When InSbS3 [C2/m, No. 12] is calculated with PBE+D3(BJ), the S-site bond distance averaged over the first neighbor shell is 2.716 Å.

We ran r²SCAN on MgTiS3 [Cm] and found that its S-site bond distance averaged over the first neighbor shell is 2.606 Å.

We ran PBE on InScS3 [Cm, No. 8] and found that its S-site bond distance averaged over the first neighbor shell is 2.660 Å.

When GaK3S3 [P21/c, No. 14] is calculated with PBE, the S-site bond distance averaged over the first neighbor shell is 2.337 Å.

When Ge2Sb2S5 [Cm, No. 8] is calculated with r²SCAN, the S-site bond distance averaged over the first neighbor shell is 2.797 Å.

We ran PBEsol on ZrS2 (zirconium disulfide) [P21/c, No. 14] and found that its S-site bond distance averaged over the first neighbor shell is 2.597 Å.

We ran rVV10 on MoS3 (molybdenum trisulfide) [P21/m, No. 11] and found that its S-site bond distance averaged over the first neighbor shell is 2.291 Å.

When HfVS4 [Pc] is calculated with PBEsol, the S-site bond distance averaged over the first neighbor shell is 2.451 Å.